Calculated properties

ZnHfSb in P4/nmm
functional: DFT (PBEsol)
remark: without LO-TO splitting
top zone-centre optical mode: 191 cm⁻¹

Rh2Co3Ni in C2/m, +1% uniaxial strain along [001]
functional: r2SCAN meta-GGA
electronic DOS in a window of about ±0.2 eV centered on the Fermi energy: 0.851 states/eV per atom
degree of spin polarisation around EF: -58.38 %
largest on-site spin moment: 2.090 μB
strain-induced change in total energy: 0.630 meV per atom
uniaxial tensile stress (negative in compression): 1.785 GPa

K3BiF6 in R3
functional: r2SCAN meta-GGA
calculated density: 3.716 g/cm3
average nearest-neighbor distance: 2.371 Å
length of lattice vector a: 6.551 Å
lattice parameter c: 15.88 Å
K–neighbour distance averaged over the 6 closest atoms: 2.660 Å

Y2HfAs3 in P-3m1
functional: r2SCAN meta-GGA
volume: 22.7 Å³ per atom

Ag2CS3 in P2_1/m
functional: SevenNet-0 (machine-learned potential)
volume: 21.4 Å³ per atom

La2RuTe in R-3m
functional: DFT (PBEsol)
volume: 28.8 Å³ per atom

Cs2MgBrClI2 in Immm
functional: RS-DDH
calculated smallest valence-to-conduction band gap at the same k-point: 5.587 eV

KRb3Pd2H4 in Amm2, uniaxial strain ε = -1.6% along [010]
functional: DD-RSH-CAM
calculated band-gap energy: 2.28 eV

Hf2NbAl in P4/mmm
functional: HSE06 hybrid DFT
remark: doubtful: it includes the strain energy of another functional's geometry
E_form: -0.19 eV/atom

Pb5SnTe6 in C2/m, (100) in-plane biaxial strain of +2.25%
functional: HSE06 hybrid DFT
length of lattice vector a: 7.815 Å
cell length b: 14.07 Å
lattice parameter c: 8.131 Å
calculated density: 7.602 g/cm3
average nearest-neighbor distance: 3.246 Å
shortest Te–neighbor distance in the first coordination shell: 3.226 Å

MnRu3Ga2 in P-3m1
functional: OFR2
volume: 13.1 Å³ per atom

Nb6Al2InC3 in Cm
functional: r2SCAN+SOC
electronic DOS in a window of about ±0.4 eV centered on the Fermi energy: 0.352 states/eV per atom

Zr3SnH in Pm-3m
functional: r2SCAN meta-GGA
calculated density: 7.260 g/cm3
average nearest-neighbor distance: 2.426 Å
length of lattice vector a: 4.481 Å
mean bond length between the Zr site and its 2 nearest neighbours: 2.241 Å

In3Al2P4Sb in R3m, (0001) in-plane biaxial strain of +4.5%
functional: PET-OMAD-S (machine-learned potential)
strain-induced change in total energy: 36.65 meV per atom
average in-plane normal stress (+ tensile, − compressive): 4.922 GPa

Mg2Cd2HgSeTe4 in Cm
functional: DFT-LDA
calculated band-gap energy: 0.62 eV

In2AlBN4 in I-4, uniaxial strain ε = +2% along [110]
functional: DD-RSH-CAM
calculated smallest valence-to-conduction band gap at the same k-point: 2.672 eV